| Compound | Symmetry | Case | Functional | Formation energy [eV] |
|---|---|---|---|---|
| ScZr4In5 | P4/mmm | neutral In vacancy (site 2 of 3), 40-atom supercell, elemental reference states | r2SCAN meta-GGA | 2.48 |